formula, space group, case, theory, VBM depth below vacuum [eV]
CSe2, I-42d, (110) surface, r²SCAN+rVV10, 5.50
(010)-oriented Sr2PbTiO6 surface, P21/c, -, DFT-r2SCAN, 6.37